Relaxed structures from a DFT study of Bi on Y's site in Y2O3 (Ia-3)

They can include metastable forms and reference structures, such as a clean host or a free molecule. Learned potentials proposed many of the starting structures, and made any amorphous part.

A periodic cell (BiO96Y63, charge +2), relaxed in HSE06:
160
Lattice="0 -10.5872 -10.5872 10.5872 0 10.5872 -10.5872 -10.5872 0" pbc="T T T"
O -1.548 -11.857 -9.433
O -4.117 -14.279 -9.319
O -6.563 -17.058 -8.985
Y -7.948 -18.522 -7.946
Y -4.95 -15.884 -7.942
Y -2.653 -13.24 -7.934
Y -0.37 -10.569 -7.896
O -6.562 -14.725 -6.898
O -4.019 -11.752 -6.905
O 1.261 -9.424 -6.902
O -6.448 -19.627 -6.563
O -4.14 -17.493 -6.566
O -1.163 -12.196 -6.555
O -8.977 -17.156 -6.458
O -3.683 -14.612 -6.46
O -1.607 -9.323 -6.451
Y -5.298 -13.235 -5.642
Y -0.008 -7.923 -5.641
Y -2.656 -16.226 -5.289
Y -7.942 -15.533 -5.297
Y -2.665 -10.935 -5.286
Y 2.603 -10.218 -5.275
Y -5.292 -18.535 -4.946
Y -0.019 -13.19 -4.924
O -3.694 -19.907 -4.128
O -6.899 -17.156 -4.138
O -1.599 -14.601 -4.145
O 1.608 -11.849 -4.13
O -3.693 -9.322 -4.131
O -1.166 -17.481 -4.025
O -6.459 -14.269 -4.018
O -4.139 -12.192 -4.018
O 1.157 -8.981 -4.029
O -1.163 -6.895 -4.028
O -4.028 -17.043 -3.692
O -9.319 -14.714 -3.683
O 1.269 -14.727 -3.746
O -1.265 -11.745 -3.687
O 4.014 -9.439 -3.695
Y -5.642 -15.889 -2.664
Y -0.348 -15.883 -2.654
Y -7.947 -13.241 -2.653
Y -0.346 -5.298 -2.656
Y -2.648 -18.527 -2.646
Y -2.647 -13.234 -2.647
Y 2.652 -13.227 -2.641
Y -4.947 -10.585 -2.64
Y 0.347 -10.58 -2.629
Y 5.638 -10.583 -2.638
Y -2.646 -7.941 -2.647
Y 2.646 -7.941 -2.647
O -1.268 -20.01 -1.6
O 1.272 -17.035 -1.611
O -4.03 -14.723 -1.607
O 4.024 -11.754 -1.61
O -1.266 -9.425 -1.601
O 1.279 -6.443 -1.598
O -6.564 -11.741 -1.547
O -1.156 -14.276 -1.275
O 1.164 -12.199 -1.275
O -4.129 -8.988 -1.268
O 6.455 -8.986 -1.265
O 4.135 -6.9 -1.264
O -1.149 -3.686 -1.265
O -1.602 -17.147 -1.162
O -6.903 -14.619 -1.163
O 3.691 -14.613 -1.178
O -9.434 -12.179 -1.224
O 6.905 -11.86 -1.154
O 1.604 -9.312 -1.155
O -1.6 -6.562 -1.165
O -3.696 -11.867 -1.149
Y -5.276 -13.278 -0.369
Y -0.004 -18.519 -0.345
Y 5.296 -13.236 -0.344
Y -0.003 -7.934 -0.347
Y 2.647 -16.225 -0.003
Y -2.63 -15.533 -0.008
Y -7.949 -10.924 -0.038
Y 2.648 -10.935 0.004
Y -2.638 -10.242 -0.004
Y 7.947 -10.24 -0.002
Y 2.69 -5.663 -0.018
Y -2.65 -4.958 -0.006
Y 0.003 -13.233 0.348
Y 5.301 -7.958 0.348
Y -5.289 -7.937 0.336
Y -0.039 -2.655 0.337
O 1.604 -14.613 1.156
O -1.611 -11.856 1.167
O -6.886 -9.363 1.154
O 3.682 -9.312 1.165
O -3.687 -6.57 1.154
O 6.9 -6.558 1.158
O 1.166 -17.491 1.269
O -4.131 -14.272 1.262
O -6.546 -12.33 1.338
O 4.137 -12.192 1.268
O -1.155 -8.976 1.273
O 9.438 -8.989 1.28
O 1.154 -6.841 1.27
O 1.742 -3.956 1.251
O -1.276 -14.716 1.611
O 1.268 -11.744 1.605
O -4.029 -9.439 1.608
O 6.569 -9.432 1.605
O 4.032 -6.457 1.609
O -1.225 -4.14 1.592
O 1.337 -1.251 1.743
Y 0.348 -15.877 2.646
Y -2.641 -13.228 2.64
Y 2.646 -13.234 2.647
Y -0.345 -10.584 2.648
Y 4.945 -10.591 2.648
Y -5.631 -10.549 2.639
Y -2.647 -7.94 2.647
Y 7.94 -7.941 2.647
Y 5.662 -5.312 2.603
Bi 2.646 -2.647 2.647
Y 2.653 -7.946 2.653
Y 0.336 -5.332 2.655
O 3.955 -4.043 3.551
O -4.07 -11.741 3.702
O 1.268 -9.41 3.692
O -1.266 -6.442 3.686
O 9.311 -6.449 3.689
O 1.156 -14.276 4.026
O -1.178 -12.189 4.025
O 4.126 -8.977 4.025
O 6.442 -6.892 4.014
O 1.251 -3.551 3.955
O 3.55 -1.338 4.043
O 3.688 -11.856 4.137
O -1.607 -9.311 4.141
O 1.591 -6.518 4.14
O 6.84 -4.024 4.14
Y -0.006 -7.944 4.959
Y 5.331 -2.638 4.957
Y -2.645 -10.923 5.3
Y 2.645 -10.243 5.297
Y 7.933 -5.641 5.296
Y 2.655 -4.957 5.332
Y -0.004 -13.233 5.638
Y 5.297 -7.949 5.639
O 3.685 -6.559 6.442
O 8.975 -4.021 6.448
O 1.601 -11.856 6.471
O 4.139 -3.702 6.518
O 1.153 -8.981 6.57
O 6.441 -1.608 6.559
O -1.276 -11.741 6.9
O 4.021 -9.433 6.905
O 6.561 -6.459 6.894
Y 0.335 -10.582 7.938
Y 2.646 -7.941 7.941
Y 4.958 -5.299 7.943
Y 7.94 -2.647 7.941
O 6.569 -4.14 8.981
O 4.14 -6.901 9.311
O 1.608 -9.322 9.439

A periodic cell (BiO96Y63), relaxed in HSE06:
160
Lattice="0 -10.5872 -10.5872 10.5872 0 10.5872 -10.5872 -10.5872 0" pbc="T T T"
O -1.607 -11.86 -9.434
O -4.137 -14.279 -9.318
O -6.566 -17.039 -8.982
Y -7.943 -18.53 -7.943
Y -4.948 -15.882 -7.943
Y -2.647 -13.237 -7.942
Y -0.348 -10.589 -7.946
O -6.567 -14.724 -6.902
O -4.027 -11.75 -6.916
O 1.268 -9.431 -6.9
O -6.452 -19.569 -6.566
O -4.137 -17.49 -6.567
O -1.16 -12.193 -6.576
O -8.982 -17.153 -6.452
O -1.608 -9.314 -6.46
O -3.691 -14.613 -6.449
Y -5.305 -13.235 -5.653
Y 0 -7.942 -5.642
Y -2.648 -16.241 -5.304
Y -7.943 -15.535 -5.295
Y -2.659 -10.915 -5.313
Y 2.65 -10.238 -5.295
Y 0.018 -13.223 -4.966
Y -5.295 -18.53 -4.948
O -1.546 -14.641 -4.191
O -3.692 -19.905 -4.137
O -6.903 -17.154 -4.137
O -4.192 -12.133 -4.054
O 1.622 -11.855 -4.132
O -3.689 -9.305 -4.134
O -1.163 -17.503 -4.027
O -6.449 -14.278 -4.026
O 1.163 -8.978 -4.025
O -1.156 -6.898 -4.025
O -4.026 -17.036 -3.691
O -9.318 -14.724 -3.691
O 1.282 -14.721 -3.689
O -1.24 -11.69 -3.748
O 4.024 -9.428 -3.689
Y -0.328 -15.9 -2.659
Y -2.65 -18.529 -2.646
Y -5.654 -15.891 -2.648
Y -7.942 -13.233 -2.65
Bi -2.647 -13.234 -2.647
Y 2.648 -13.235 -2.644
Y -4.967 -10.568 -2.635
Y 0.359 -10.577 -2.646
Y 5.639 -10.588 -2.647
Y -2.645 -7.939 -2.648
Y 2.646 -7.941 -2.647
Y -0.347 -5.293 -2.647
O -1.273 -20.021 -1.606
O 1.273 -17.047 -1.608
O -6.577 -11.748 -1.605
O 4.023 -11.745 -1.603
O -1.268 -9.432 -1.603
O 1.268 -6.453 -1.605
O -4.055 -14.778 -1.546
O -9.434 -12.194 -1.272
O 1.155 -12.19 -1.268
O -4.132 -8.966 -1.268
O 6.448 -8.984 -1.269
O 4.129 -6.903 -1.269
O -1.16 -3.69 -1.271
O -1.606 -17.164 -1.16
O -6.916 -14.614 -1.163
O 3.689 -14.612 -1.155
O -1.103 -14.336 -1.24
O 6.897 -11.858 -1.16
O 1.608 -9.314 -1.157
O -1.603 -6.564 -1.157
O -3.749 -11.827 -1.102
Y -0.002 -18.534 -0.348
Y -5.313 -13.246 -0.328
Y 5.294 -13.235 -0.346
Y 0 -7.939 -0.346
Y 2.645 -16.229 0
Y -2.636 -15.553 0.019
Y -7.946 -10.935 -0.001
Y 2.648 -10.933 0.001
Y -2.646 -10.228 0.01
Y 7.938 -10.242 -0.001
Y 2.642 -5.643 0.001
Y -2.647 -4.948 -0.001
Y -5.295 -7.937 0.349
Y 5.293 -7.939 0.348
Y -0.001 -2.649 0.345
Y 0.01 -13.233 0.359
O 1.609 -14.612 1.164
O -1.603 -11.856 1.155
O -6.9 -9.319 1.157
O 3.687 -9.316 1.158
O -3.689 -6.563 1.159
O 6.9 -6.567 1.166
O 1.604 -4.026 1.16
O 1.156 -17.487 1.268
O -4.134 -14.276 1.282
O -6.46 -12.195 1.273
O 4.134 -12.192 1.268
O -1.157 -8.979 1.273
O 9.427 -8.983 1.267
O 1.158 -6.9 1.272
O -1.268 -14.719 1.621
O 1.273 -11.744 1.608
O -4.025 -9.424 1.609
O 6.561 -9.427 1.605
O 4.024 -6.451 1.606
O -1.27 -4.139 1.604
O 1.267 -1.16 1.604
Y -2.648 -13.232 2.648
Y 2.646 -13.234 2.647
Y -5.642 -10.587 2.645
Y -0.346 -10.587 2.648
Y 4.944 -10.586 2.643
Y -2.647 -7.941 2.647
Y 2.648 -7.939 2.648
Y 7.94 -7.941 2.646
Y 0.347 -5.294 2.648
Y 2.646 -2.647 2.647
Y 0.348 -15.882 2.65
Y 5.641 -5.293 2.652
O -4.025 -11.743 3.689
O 1.271 -9.429 3.688
O -1.269 -6.458 3.684
O 9.318 -6.454 3.689
O 4.026 -4.134 3.689
O 1.159 -14.277 4.025
O -1.158 -12.19 4.023
O 4.136 -8.982 4.025
O 6.453 -6.898 4.026
O 1.166 -3.687 4.02
O 3.684 -11.856 4.13
O -1.605 -9.319 4.134
O 1.606 -6.563 4.137
O 6.899 -4.022 4.14
O 3.688 -1.269 4.133
Y 0.001 -7.945 4.944
Y 5.294 -2.645 4.948
Y -2.648 -10.934 5.294
Y 2.648 -10.24 5.293
Y 7.942 -5.639 5.294
Y 2.652 -4.946 5.295
Y -0.001 -13.234 5.639
Y 5.294 -7.935 5.641
O 1.604 -11.857 6.448
O 3.689 -6.562 6.454
O 8.983 -4.024 6.453
O 1.16 -8.983 6.562
O 4.14 -3.688 6.565
O 6.452 -1.604 6.564
O -1.271 -11.747 6.897
O 4.02 -9.421 6.901
O 6.565 -6.447 6.9
Y 0.345 -10.588 7.938
Y 2.646 -7.941 7.94
Y 4.947 -5.293 7.942
Y 7.94 -2.647 7.94
O 6.563 -4.135 8.983
O 4.133 -6.899 9.319
O 1.604 -9.32 9.427

A periodic cell (BiO96Y63, charge -2), relaxed in HSE06:
160
Lattice="0 -10.5872 -10.5872 10.5872 0 10.5872 -10.5872 -10.5872 0" pbc="T T T"
O -1.634 -11.864 -9.431
O -4.146 -14.254 -9.308
O -6.561 -17.013 -8.996
Y -7.909 -18.59 -7.97
Y -4.948 -15.883 -7.932
Y -2.653 -13.235 -7.936
Y -0.373 -10.585 -7.941
O -6.567 -14.722 -6.894
O -4.029 -11.742 -6.907
O 1.238 -9.446 -6.925
O -1.166 -12.195 -6.56
O -4.107 -17.462 -6.546
O -9.015 -17.135 -6.47
O -1.621 -9.312 -6.451
O -6.68 -19.264 -6.37
O -3.69 -14.603 -6.44
Y 0.018 -7.944 -5.653
Y -5.301 -13.234 -5.643
Y -2.644 -16.219 -5.277
Y -7.945 -15.554 -5.298
Y -2.65 -10.934 -5.297
Y 2.697 -10.225 -5.344
Y -5.312 -18.508 -4.935
Y 0.009 -13.22 -4.936
O -3.678 -19.903 -4.118
O -6.903 -17.115 -4.083
O -1.582 -14.614 -4.142
O -4.135 -12.196 -4.055
O 1.567 -11.84 -4.091
O -3.688 -9.313 -4.146
O -1.153 -17.492 -4.014
O -6.453 -14.265 -4.03
O 1.159 -8.97 -4.025
O -1.155 -6.898 -4.028
O -4.009 -17.013 -3.663
O -9.319 -14.728 -3.695
O 1.276 -14.715 -3.671
O -1.278 -11.736 -3.699
O 4.035 -9.43 -3.641
Y -2.643 -13.241 -2.667
Y 2.648 -13.213 -2.66
Y -4.936 -10.59 -2.655
Y 0.347 -10.578 -2.652
Y -2.654 -18.524 -2.644
Y -5.646 -15.861 -2.625
Y -0.339 -15.882 -2.646
Y -7.926 -13.24 -2.636
Y 5.642 -10.584 -2.642
Y -2.64 -7.95 -2.645
Y 2.648 -7.939 -2.648
Y -0.347 -5.297 -2.649
O -1.286 -20.027 -1.613
O 1.272 -17.05 -1.616
O -4.009 -14.712 -1.603
O -6.552 -11.732 -1.628
O 4.028 -11.745 -1.594
O -1.276 -9.423 -1.604
O 1.266 -6.445 -1.596
O -1.146 -14.282 -1.278
O -9.445 -12.205 -1.279
O 1.167 -12.189 -1.261
O -3.625 -11.844 -1.273
O -4.143 -8.975 -1.289
O 6.451 -8.98 -1.26
O 4.135 -6.898 -1.255
O -1.157 -3.69 -1.272
O -1.598 -17.156 -1.16
O -6.902 -14.619 -1.179
O 3.682 -14.602 -1.151
O 1.604 -9.316 -1.153
O -1.613 -6.558 -1.158
O 6.9 -11.862 -1.146
Y -0.001 -18.534 -0.352
Y -5.238 -13.173 -0.313
Y 5.286 -13.234 -0.344
Y -0.007 -7.949 -0.346
Y 2.64 -16.228 0.001
Y -2.644 -15.544 -0.003
Y -7.962 -10.961 0.007
Y 2.645 -10.935 0
Y -2.691 -10.276 0.026
Y 7.932 -10.241 0
Y 2.646 -5.617 0.007
Y -2.649 -4.929 0.003
Y 0.01 -13.237 0.343
Y -5.291 -7.897 0.324
Y 5.286 -7.939 0.349
Y -0.004 -2.651 0.357
O -6.931 -9.242 0.949
O -6.749 -12.495 1.118
O -1.537 -11.851 1.144
O 6.901 -6.586 1.149
O 1.135 -17.469 1.248
O 1.614 -14.608 1.162
O 3.687 -9.323 1.161
O -3.673 -6.49 1.176
O 1.549 -4.048 1.173
O -4.132 -14.348 1.256
O 4.136 -12.192 1.273
O -1.126 -8.978 1.282
O 9.415 -8.982 1.261
O 1.159 -6.912 1.274
O -1.268 -14.72 1.588
O 1.292 -11.744 1.613
O 6.557 -9.436 1.608
O -3.919 -9.202 1.563
O 4.018 -6.463 1.604
O -1.286 -4.137 1.615
O 1.204 -1.152 1.615
Bi -5.208 -10.912 2.19
Y 0.345 -15.889 2.641
Y -2.684 -13.201 2.591
Y 2.645 -13.239 2.649
Y -0.334 -10.585 2.647
Y 4.943 -10.588 2.646
Y 2.645 -7.939 2.644
Y 7.934 -7.941 2.646
Y 0.346 -5.297 2.65
Y 5.633 -5.295 2.65
Y -2.602 -7.876 2.655
Y 2.594 -2.627 2.715
O 1.279 -9.43 3.695
O 9.306 -6.455 3.678
O -1.246 -6.425 3.727
O 4.009 -4.183 3.7
O -3.941 -11.832 3.828
O 1.162 -14.273 4.022
O -1.135 -12.182 4.018
O 4.138 -8.985 4.023
O 6.448 -6.915 4.022
O 3.686 -11.855 4.134
O -1.594 -9.304 4.144
O 1.616 -6.578 4.14
O 6.894 -4.051 4.114
O 1.108 -3.737 4.054
O 3.549 -1.461 4.355
Y 0.01 -7.94 4.957
Y 5.268 -2.66 4.983
Y -2.628 -10.927 5.322
Y 2.648 -10.242 5.296
Y 7.938 -5.639 5.28
Y 2.642 -4.954 5.302
Y 0 -13.238 5.631
Y 5.291 -7.939 5.642
O 1.604 -11.859 6.447
O 3.681 -6.576 6.454
O 8.977 -4.026 6.451
O 1.163 -8.986 6.561
O 4.135 -3.719 6.591
O 6.449 -1.614 6.605
O -1.267 -11.761 6.908
O 4.024 -9.428 6.889
O 6.562 -6.45 6.895
Y 0.346 -10.594 7.94
Y 4.945 -5.294 7.943
Y 7.938 -2.649 7.945
Y 2.652 -7.958 7.956
O 6.559 -4.134 8.986
O 4.129 -6.873 9.298
O 1.561 -9.332 9.399

A periodic cell (BiO96Y63, charge +2), relaxed in DD-r2SCAN (26.7% exact exchange):
160
Lattice="0 -10.5661 -10.5661 10.5661 0 10.5661 -10.5661 -10.5661 0" pbc="T T T"
O -1.542 -11.833 -9.415
O -4.108 -14.251 -9.301
O -6.548 -17.025 -8.967
Y -7.93 -18.486 -7.929
Y -4.941 -15.852 -7.926
Y -2.647 -13.213 -7.919
Y -0.365 -10.55 -7.882
O -6.549 -14.695 -6.885
O -4.011 -11.728 -6.891
O 1.26 -9.407 -6.89
O -4.132 -17.458 -6.553
O -6.434 -19.591 -6.55
O -1.16 -12.173 -6.544
O -8.958 -17.122 -6.444
O -3.676 -14.583 -6.448
O -1.603 -9.305 -6.439
Y -5.287 -13.209 -5.628
Y -0.008 -7.909 -5.628
Y -2.652 -16.192 -5.279
Y -7.927 -15.503 -5.286
Y -2.658 -10.912 -5.275
Y 2.599 -10.202 -5.266
Y -5.282 -18.498 -4.938
Y -0.017 -13.166 -4.918
O -3.687 -19.867 -4.119
O -6.886 -17.122 -4.13
O -1.596 -14.572 -4.137
O 1.606 -11.827 -4.123
O -3.685 -9.304 -4.123
O -1.164 -17.446 -4.017
O -6.446 -14.24 -4.009
O -4.131 -12.168 -4.01
O 1.155 -8.964 -4.022
O -1.161 -6.882 -4.02
O -4.021 -17.009 -3.684
O -9.3 -14.684 -3.675
O 1.267 -14.699 -3.741
O -1.262 -11.722 -3.68
O 4.006 -9.42 -3.688
Y -5.629 -15.856 -2.657
Y -0.343 -5.287 -2.651
Y -2.644 -18.489 -2.64
Y -0.345 -15.851 -2.648
Y -7.93 -13.212 -2.646
Y -2.642 -13.208 -2.641
Y 2.646 -13.203 -2.636
Y -4.94 -10.564 -2.634
Y 0.345 -10.559 -2.625
Y 5.625 -10.562 -2.631
Y -2.641 -7.926 -2.642
Y 2.641 -7.925 -2.641
O -1.266 -19.969 -1.596
O 1.27 -17.001 -1.608
O -4.023 -14.693 -1.602
O 4.016 -11.731 -1.607
O -1.263 -9.406 -1.598
O 1.276 -6.429 -1.595
O -6.551 -11.717 -1.541
O -1.154 -14.247 -1.272
O 1.161 -12.175 -1.273
O -4.121 -8.969 -1.265
O 6.442 -8.968 -1.262
O 4.126 -6.885 -1.26
O -1.145 -3.678 -1.262
O -1.599 -17.112 -1.159
O -6.891 -14.588 -1.159
O 3.684 -14.585 -1.175
O -9.414 -12.156 -1.22
O 6.891 -11.837 -1.151
O 1.601 -9.293 -1.153
O -1.597 -6.548 -1.163
O -3.689 -11.843 -1.145
Y -5.268 -13.25 -0.364
Y -0.005 -18.481 -0.342
Y 5.285 -13.21 -0.342
Y -0.003 -7.917 -0.344
Y 2.643 -16.191 -0.002
Y -2.626 -15.504 -0.007
Y -7.935 -10.902 -0.033
Y 2.642 -10.912 0.004
Y -2.633 -10.223 -0.003
Y 7.931 -10.222 -0.001
Y 2.683 -5.647 -0.016
Y -2.644 -4.95 -0.006
Y 0.002 -13.206 0.346
Y -5.278 -7.923 0.333
Y 5.289 -7.94 0.346
Y -0.034 -2.652 0.336
O 1.601 -14.584 1.154
O -1.609 -11.833 1.166
O -6.873 -9.346 1.153
O 3.674 -9.293 1.162
O -3.679 -6.557 1.151
O 6.885 -6.544 1.157
O 1.164 -17.457 1.267
O -4.124 -14.242 1.262
O -6.541 -12.314 1.34
O 4.128 -12.168 1.266
O -1.152 -8.957 1.271
O 9.42 -8.971 1.277
O 1.15 -6.825 1.268
O 1.747 -3.944 1.258
O -1.274 -14.687 1.609
O 1.265 -11.72 1.602
O -4.022 -9.421 1.605
O 6.555 -9.413 1.602
O 4.021 -6.443 1.608
O -1.221 -4.13 1.59
O 1.339 -1.257 1.748
Y 0.345 -15.846 2.641
Y -2.637 -13.203 2.637
Y 2.641 -13.208 2.642
Y -0.343 -10.563 2.644
Y 4.937 -10.569 2.643
Y -5.619 -10.533 2.632
Y -2.642 -7.925 2.642
Y 2.645 -7.93 2.647
Y 7.924 -7.925 2.642
Y 5.647 -5.299 2.6
Bi 2.641 -2.642 2.642
Y 0.335 -5.317 2.652
O 3.943 -4.026 3.536
O -4.063 -11.719 3.694
O 1.264 -9.39 3.685
O -1.263 -6.428 3.679
O 9.292 -6.436 3.682
O 1.257 -3.536 3.944
O 1.153 -14.247 4.018
O -1.177 -12.165 4.019
O 4.117 -8.959 4.017
O 6.428 -6.878 4.007
O 3.535 -1.34 4.027
O 3.68 -11.832 4.13
O -1.605 -9.292 4.133
O 1.589 -6.503 4.131
O 6.824 -4.016 4.133
Y 5.316 -2.631 4.948
Y -0.007 -7.927 4.951
Y -2.64 -10.899 5.29
Y 2.639 -10.224 5.286
Y 7.917 -5.627 5.285
Y 2.651 -4.947 5.317
Y -0.004 -13.206 5.626
Y 5.286 -7.934 5.626
O 3.677 -6.545 6.428
O 8.957 -4.013 6.435
O 1.598 -11.831 6.46
O 4.13 -3.693 6.504
O 6.427 -1.605 6.546
O 1.15 -8.962 6.557
O -1.274 -11.717 6.888
O 4.012 -9.415 6.892
O 6.548 -6.446 6.88
Y 0.332 -10.56 7.923
Y 2.641 -7.925 7.925
Y 4.949 -5.289 7.927
Y 7.924 -2.642 7.925
O 6.556 -4.132 8.962
O 4.131 -6.887 9.293
O 1.604 -9.304 9.422

A periodic cell (BiO96Y63), relaxed in DD-r2SCAN (26.7% exact exchange):
160
Lattice="0 -10.5661 -10.5661 10.5661 0 10.5661 -10.5661 -10.5661 0" pbc="T T T"
O -1.604 -11.835 -9.414
O -4.129 -14.249 -9.298
O -6.553 -17.005 -8.963
Y -7.927 -18.492 -7.926
Y -4.94 -15.85 -7.926
Y -2.641 -13.21 -7.925
Y -0.346 -10.567 -7.929
O -6.554 -14.694 -6.888
O -4.019 -11.726 -6.901
O 1.265 -9.412 -6.886
O -6.44 -19.529 -6.552
O -4.129 -17.454 -6.553
O -1.158 -12.168 -6.562
O -8.964 -17.118 -6.438
O -3.684 -14.583 -6.435
O -1.605 -9.295 -6.446
Y -5.293 -13.208 -5.639
Y 0 -7.926 -5.628
Y -2.643 -16.205 -5.292
Y -7.927 -15.506 -5.283
Y -2.653 -10.892 -5.301
Y 2.645 -10.219 -5.284
Y 0.018 -13.196 -4.956
Y -5.284 -18.492 -4.939
O -1.545 -14.61 -4.179
O -3.684 -19.865 -4.128
O -6.889 -17.119 -4.128
O 1.618 -11.831 -4.123
O -3.681 -9.287 -4.125
O -1.161 -17.467 -4.018
O -6.436 -14.249 -4.017
O -4.18 -12.111 -4.044
O 1.161 -8.96 -4.017
O -1.154 -6.884 -4.016
O -4.018 -17.001 -3.682
O -9.299 -14.694 -3.683
O 1.278 -14.691 -3.68
O -1.239 -11.67 -3.738
O 4.016 -9.409 -3.681
Y -0.327 -15.868 -2.652
Y -2.645 -18.492 -2.64
Y -5.64 -15.859 -2.642
Y -7.927 -13.207 -2.644
Bi -2.642 -13.208 -2.641
Y 2.642 -13.208 -2.638
Y 0.355 -10.556 -2.641
Y 5.626 -10.567 -2.641
Y -4.957 -10.548 -2.63
Y -2.639 -7.923 -2.642
Y 2.641 -7.924 -2.641
Y -0.344 -5.282 -2.641
O -1.27 -19.981 -1.603
O 1.27 -17.013 -1.604
O -6.563 -11.724 -1.602
O 4.015 -11.721 -1.599
O -1.266 -9.414 -1.6
O 1.265 -6.44 -1.601
O -4.045 -14.745 -1.544
O -9.415 -12.169 -1.269
O 1.151 -12.166 -1.265
O 6.435 -8.965 -1.266
O -4.124 -8.948 -1.264
O 4.121 -6.889 -1.266
O -1.158 -3.682 -1.267
O -1.603 -17.128 -1.157
O -6.902 -14.584 -1.16
O 3.681 -14.583 -1.152
O -1.104 -14.305 -1.238
O 6.883 -11.834 -1.156
O 1.604 -9.296 -1.154
O -1.6 -6.55 -1.154
O -3.739 -11.805 -1.103
Y -0.002 -18.496 -0.345
Y -5.302 -13.219 -0.326
Y 5.283 -13.208 -0.343
Y 0 -7.923 -0.343
Y 2.639 -16.194 0.001
Y -2.631 -15.523 0.019
Y -7.93 -10.911 -0.001
Y 2.642 -10.909 0.001
Y -2.642 -10.21 0.01
Y 7.922 -10.223 0
Y 2.637 -5.63 0.002
Y -2.642 -4.939 0
Y -5.285 -7.921 0.347
Y 5.282 -7.923 0.346
Y -0.001 -2.643 0.344
Y 0.009 -13.207 0.356
O 1.605 -14.583 1.162
O -1.601 -11.832 1.153
O -6.887 -9.3 1.155
O 3.679 -9.297 1.156
O 6.886 -6.553 1.164
O -3.682 -6.549 1.158
O 1.601 -4.017 1.158
O 1.154 -17.452 1.267
O -4.126 -14.247 1.279
O -6.447 -12.17 1.271
O 4.125 -12.168 1.267
O -1.155 -8.961 1.271
O 9.408 -8.965 1.266
O 1.155 -6.886 1.27
O -1.266 -14.689 1.619
O 1.269 -11.721 1.605
O -4.018 -9.405 1.607
O 6.548 -9.408 1.602
O 4.016 -6.437 1.604
O -1.267 -4.13 1.602
O 1.264 -1.158 1.602
Y 0.346 -15.85 2.646
Y -2.643 -13.205 2.643
Y 2.641 -13.208 2.642
Y -5.629 -10.566 2.641
Y -0.344 -10.565 2.643
Y 4.936 -10.565 2.638
Y -2.642 -7.924 2.642
Y 2.642 -7.923 2.644
Y 7.924 -7.924 2.642
Y 0.344 -5.283 2.643
Y 5.628 -5.282 2.647
Y 2.641 -2.641 2.642
O -4.017 -11.719 3.682
O 1.269 -9.41 3.681
O -1.267 -6.444 3.677
O 9.3 -6.441 3.682
O 4.017 -4.125 3.682
O 1.157 -14.247 4.017
O -1.156 -12.166 4.016
O 4.128 -8.963 4.017
O 6.44 -6.884 4.018
O 1.163 -3.679 4.013
O 3.676 -11.832 4.122
O -1.603 -9.3 4.126
O 1.602 -6.549 4.129
O 6.886 -4.014 4.132
O 3.68 -1.266 4.126
Y 0 -7.928 4.937
Y 5.283 -2.64 4.94
Y -2.643 -10.91 5.284
Y 2.642 -10.221 5.283
Y 7.926 -5.626 5.284
Y 2.646 -4.938 5.285
Y -0.001 -13.207 5.627
Y 5.284 -7.919 5.629
O 1.601 -11.832 6.436
O 3.681 -6.548 6.441
O 8.964 -4.015 6.441
O 1.157 -8.964 6.549
O 4.131 -3.68 6.553
O 6.439 -1.601 6.551
O -1.268 -11.723 6.885
O 4.012 -9.402 6.888
O 6.552 -6.434 6.887
Y 0.342 -10.567 7.923
Y 2.641 -7.924 7.925
Y 4.939 -5.282 7.927
Y 7.924 -2.641 7.925
O 6.55 -4.126 8.966
O 4.125 -6.885 9.301
O 1.601 -9.301 9.409
